Calculated properties

CaLa₂TiO₆ (P2₁/c) by r2SCAN -> highest phonon frequency 679 cm-1, mean phonon frequency 306 cm-1, Debye temperature of the mean phonon frequency 587 K, widest phonon gap 18 cm-1, zero point energy 56.9 meV/atom, isochoric specific heat at 298 K 0.440 J/(g K)
cubic SrTiO3 (Pm-3m), electrons by HSE06 with spin–orbit coupling -> highest power factor over relaxation time (with a coefficient of at least 100 microvolt per K, 300 K) 22 ×10¹⁰ W/(m K² s)
Sr₂CaSnSe₄ (P2/m) by r2SCAN+rVV10 -> rms displacement at 298 K (Sr, a) 0.104 Å, rms displacement at 298 K (Sr, b) 0.095 Å, rms displacement at 298 K (Sr, c) 0.099 Å, rms displacement at 298 K (Ca, a) 0.101 Å, rms displacement at 298 K (Ca, b) 0.102 Å, rms displacement at 298 K (Ca, c) 0.106 Å
CaAlGeF (P4/nmm), T/K = 300 by r2SCAN -> median speed (heat carriers along the best direction) 1.9 km/s, median lifetime (heat carriers along the best direction) 3.6 ps
CaAl₉ZrO₁₅(BO₃) (P6₃/m), T/K = 600 by r2SCAN -> lattice thermal conductivity within one 100 nm grain (a) 2.9 W/(m K), lattice thermal conductivity within one 100 nm grain (b) 2.9 W/(m K), lattice thermal conductivity within one 100 nm grain (c) 4.5 W/(m K)
KCdAs (P4/nmm) by r2SCAN+rVV10 -> vibrational free energy (50 K) 20 meV/atom, vibrational free energy (100 K) 14 meV/atom, vibrational free energy (200 K) -13 meV/atom, vibrational free energy (298 K) -51 meV/atom, vibrational free energy (600 K) -213 meV/atom, vibrational free energy (1000 K) -487 meV/atom
In₂SeS₂ (I4₁md) by r2SCAN+rVV10 (remark: without LO-TO splitting) -> highest zone-center phonon frequency 354 cm⁻¹
LiB₆C (Amm2), T/K = 600 by r2SCAN -> lattice thermal conductivity within one 100 nm grain (a) 15 W/(m K), lattice thermal conductivity within one 100 nm grain (b) 8.8 W/(m K), lattice thermal conductivity within one 100 nm grain (c) 15 W/(m K)
BiWSbO₆ (C2) by r2SCAN -> largest shear thickness coupling k2 63.0 %, largest clamped film e31f 2.20 C/m², largest harvesting figure 11.0 GPa
ordered Mg₀.₅Zn₀.₅Te₀.₅Se₀.₅ (R3m) by r2SCAN -> rms displacement along one axis (Te, 0 K) 4.0 pm, rms displacement along one axis (Te, 300 K) 11.2 pm
AgNi₂VS₄ (P4̄2m) by r2SCAN -> rms displacement along one axis at 298 K (Ag) 0.176 Å, rms displacement along one axis at 298 K (Ni) 0.142 Å, rms displacement along one axis at 298 K (V) 0.098 Å, rms displacement along one axis at 298 K (S) 0.125 Å
CaW2O6 (C2/m), at 600 K by r2SCAN+U -> frequency below which heat is carried in 100 nm grains (50%) 75 cm-1, frequency below which heat is carried in 100 nm grains (90%) 292 cm-1
Cd(H₂PO₄)₂·2H₂O (P2₁/c) by r2SCAN+rVV10 -> vibrational free energy (50 K) 171 meV/atom, vibrational free energy (100 K) 170 meV/atom, vibrational free energy (200 K) 163 meV/atom, vibrational free energy (298 K) 151 meV/atom, vibrational free energy (600 K) 92 meV/atom, vibrational free energy (1000 K) -29 meV/atom
EuCu2Ge2 (I4/mmm) by r2SCAN -> rms displacement along one axis at 298 K (Eu) 0.081 Å, rms displacement along one axis at 298 K (Cu) 0.103 Å, rms displacement along one axis at 298 K (Ge) 0.088 Å
KAuO (I4/mmm) by r2SCAN -> mean phonon frequency (K) 132 cm-1, mean phonon frequency (Au) 94 cm-1, mean phonon frequency (O) 415 cm-1
MgInGaF₆ (P312), holes by HSE06 with spin–orbit coupling -> Seebeck coefficient at 300 K (doping 1e+18 per cm³) 616 μV/K, Seebeck coefficient at 300 K (doping 1e+19 per cm³) 419 μV/K, Seebeck coefficient at 300 K (doping 1e+20 per cm³) 228 μV/K, Seebeck coefficient at 300 K (doping 1e+21 per cm³) 84 μV/K